Calculated properties

PBEsol gives tetragonal CaLaRh2 (P4/mmm) an elastic modulus C44 of 14.92 GPa, a directionally averaged bare plasma frequency of 4.684 eV, an in-plane Drude plasma frequency of 4.470 eV, a Drude ħω_p (c-axis component) of 5.084 eV, an orientationally averaged ρλ figure of merit of 12.70 10⁻¹⁶ Ω m² and a basal-plane ρλ of 12.49 10⁻¹⁶ Ω m². PET-OMAD-S (machine-learned potential) gives hexagonal ZnSe (at 2 GPa) an elastic modulus C44 of 23.17 GPa, a Poisson's ratio νH in the Hill approximation of 0.328, a vL (polycrystal) of 4.436 km s⁻¹, a polycrystalline transverse sound velocity of 2.246 km s⁻¹ and an elastic Debye temperature θD of 268.6 K. In experiments on ZnSe (F-43m) at ambient pressure, the longitudinal speed of sound is 4.37 km/s and the transverse speed of sound is 2.46 km/s. In experiments on ZnSe (cubic, F-43m) at ambient pressure, the Debye temperature is 270 K (single crystal). In experiments on ZnSe (sphalerite, F-43m) at ambient pressure, the Poisson's ratio is 0.28 (CVD material). PET-MAD-S 1.6 (machine-learned potential) gives trigonal CsInBiH (P3m1) an elastic modulus C44 of 12.86 GPa, a Poisson's ratio νH in the Hill approximation of 0.254, a vL (polycrystal) of 2.565 km s⁻¹, a polycrystalline transverse sound velocity of 1.474 km s⁻¹ and an elastic Debye temperature θD of 151.7 K. MACE-MPA-0 (machine-learned potential) gives CaPtSi2 (P63/mmc) an elastic modulus C44 of 36.67 GPa, a Poisson's ratio νH in the Hill approximation of 0.303, a vL (polycrystal) of 4.255 km s⁻¹, a polycrystalline transverse sound velocity of 2.262 km s⁻¹ and an elastic Debye temperature θD of 284.0 K. EAM (force field) predicts that hexagonal Ta2NiAl3 (P63/mmc) (remark: doubtful: it relaxed to a cell whose proportions differ from the given one's by over 8%) has an elastic modulus C44 of 29.15 GPa, a Poisson's ratio νH in the Hill approximation of 0.374, a vL (polycrystal) of 4.403 km s⁻¹, a polycrystalline transverse sound velocity of 1.974 km s⁻¹ and an elastic Debye temperature θD of 263.3 K. PBEsol gives ScHfRuFe (F-43m) an elastic modulus C44 of 64.84 GPa, a Poisson's ratio νH in the Hill approximation of 0.302, a vL (polycrystal) of 5.207 km s⁻¹, a polycrystalline transverse sound velocity of 2.773 km s⁻¹ and an elastic Debye temperature θD of 370.4 K. MACE-MPA-0 (machine-learned potential) gives trigonal LaScPd2Ga2 (P-3m1) an elastic modulus C44 of 16.16 GPa and a Poisson's ratio νH in the Hill approximation of 0.354. PBEsol predicts that tetragonal In3Ga2AlSb6 (P-4m2) has an elastic modulus C44 of 29.66 GPa, a Poisson's ratio νH in the Hill approximation of 0.284, a Vickers hardness HV from an empirical formula of 3.464 GPa, a vL (polycrystal) of 3.746 km s⁻¹, a polycrystalline transverse sound velocity of 2.057 km s⁻¹ and an elastic Debye temperature θD of 215.7 K. MACE-MPA-0 (machine-learned potential) gives hexagonal HfZrSnC (P63mc) an elastic modulus C44 of 103.8 GPa, a Poisson's ratio νH in the Hill approximation of 0.254, a vL (polycrystal) of 5.582 km s⁻¹, a polycrystalline transverse sound velocity of 3.207 km s⁻¹ and an elastic Debye temperature θD of 407.0 K. SevenNet-0 (machine-learned potential) gives tetragonal Ti2MoCu (P4/mmm) an elastic modulus C44 of 14.00 GPa, a Poisson's ratio νH in the Hill approximation of 0.425, a vL (polycrystal) of 4.757 km s⁻¹, a polycrystalline transverse sound velocity of 1.714 km s⁻¹ and an elastic Debye temperature θD of 233.7 K. PET-OMAD-S (machine-learned potential) gives KYIn2I6 (R3) an elastic modulus C44 of 4.56 GPa, a highest Γ-point phonon frequency of the simulation cell of 152.4 cm⁻¹, a Poisson's ratio νH in the Hill approximation of 0.398, a vL (polycrystal) of 1.903 km s⁻¹, a polycrystalline transverse sound velocity of 0.782 km s⁻¹ and an elastic Debye temperature θD of 74.54 K. Stillinger-Weber (force field) predicts that trigonal ordered HgS0.25Te0.75 (P3m1) has an elastic modulus C44 of 14.26 GPa, a Poisson's ratio νH in the Hill approximation of 0.349, a vL (polycrystal) of 2.915 km s⁻¹, a polycrystalline transverse sound velocity of 1.403 km s⁻¹ and an elastic Debye temperature θD of 149.0 K. PET-OMAD-S (machine-learned potential) predicts that hcp Ru (P63/mmc) has an elastic modulus C44 of 173.6 GPa, a Poisson's ratio νH in the Hill approximation of 0.254, a vL (polycrystal) of 6.790 km s⁻¹, a polycrystalline transverse sound velocity of 3.900 km s⁻¹ and an elastic Debye temperature θD of 544.1 K. As measured, it has a C44 of 180.6 GPa (hcp, single crystal, 298 K, adiabatic), a Poisson's ratio of 0.25 (hcp, 298 K, annealed), a longitudinal speed of sound of 6728 m/s (polycrystal, 293 K), a transverse speed of sound of 3668 m/s, or 3.668 km/s (polycrystal, 293 K) and a Debye temperature of 600 K (0 K). PET-OMat-S (machine-learned potential) gives tetragonal Zn2LaInSi (I4mm) an elastic modulus C44 of 19.45 GPa, a Poisson's ratio νH in the Hill approximation of 0.336, a vL (polycrystal) of 3.925 km s⁻¹, a polycrystalline transverse sound velocity of 1.952 km s⁻¹ and an elastic Debye temperature θD of 235.8 K. MACE-MPA-0 (machine-learned potential) predicts that rhombohedral RbLi2As (R-3m) has an elastic modulus C44 of 5.90 GPa and a Poisson's ratio νH in the Hill approximation of 0.223. MACE-MPA-0 (machine-learned potential) predicts that Ag2Cu2TiSe4 (I-42m) has an elastic modulus C44 of 12.69 GPa, a Poisson's ratio νH in the Hill approximation of 0.347, a vL (polycrystal) of 3.514 km s⁻¹, a polycrystalline transverse sound velocity of 1.700 km s⁻¹ and an elastic Debye temperature θD of 199.5 K. PET-OMAD-S (machine-learned potential) gives rhombohedral LiY4Zn2Al (R-3m) an elastic modulus C44 of 22.40 GPa, a Poisson's ratio νH in the Hill approximation of 0.280, a vL (polycrystal) of 4.238 km s⁻¹, a polycrystalline transverse sound velocity of 2.344 km s⁻¹ and an elastic Debye temperature θD of 275.2 K. PBEsol gives rhombohedral ordered Ga0.75Al0.25P0.75Sb0.25 (R3m) an elastic modulus C44 of 36.38 GPa, a Poisson's ratio νH in the Hill approximation of 0.260, a Vickers hardness HV from an empirical formula of 6.174 GPa, a vL (polycrystal) of 5.471 km s⁻¹, a polycrystalline transverse sound velocity of 3.114 km s⁻¹ and an elastic Debye temperature θD of 366.7 K. PET-OMAD-S (machine-learned potential) predicts that tetragonal Hf3RuIn2 (P4/mmm) has an elastic modulus C44 of 51.95 GPa, a Poisson's ratio νH in the Hill approximation of 0.333, a vL (polycrystal) of 3.717 km s⁻¹, a polycrystalline transverse sound velocity of 1.860 km s⁻¹ and an elastic Debye temperature θD of 230.0 K. PET-OMat-S (machine-learned potential) gives Ba2MnZn2P2O2 (I4/mmm) an elastic modulus C44 of 38.83 GPa, a Poisson's ratio νH in the Hill approximation of 0.234, a vL (polycrystal) of 4.543 km s⁻¹, a polycrystalline transverse sound velocity of 2.677 km s⁻¹ and an elastic Debye temperature θD of 329.5 K. PET-MAD-S 1.6 (machine-learned potential) gives trigonal RaP2O6 (P-31m) an elastic modulus C44 of 40.19 GPa, a Poisson's ratio νH in the Hill approximation of 0.279, a vL (polycrystal) of 6.156 km s⁻¹, a polycrystalline transverse sound velocity of 3.409 km s⁻¹ and an elastic Debye temperature θD of 490.5 K. MACE-MPA-0 (machine-learned potential) predicts that B2CSe (I-42d) has an elastic modulus C44 of 169.9 GPa, a Poisson's ratio νH in the Hill approximation of 0.244, a vL (polycrystal) of 8.977 km s⁻¹, a polycrystalline transverse sound velocity of 5.226 km s⁻¹ and an elastic Debye temperature θD of 794.9 K. PBEsol predicts that LiZrPdIn (F-43m) has an elastic modulus C44 of 91.36 GPa, a Poisson's ratio νH in the Hill approximation of 0.268, a vL (polycrystal) of 5.073 km s⁻¹, a polycrystalline transverse sound velocity of 2.857 km s⁻¹ and an elastic Debye temperature θD of 369.4 K. MACE-MPA-0+D3(BJ) (machine-learned potential) predicts that rhombohedral TlGaSSe (R3m) has an elastic modulus C44 of 12.46 GPa and a Poisson's ratio νH in the Hill approximation of 0.273.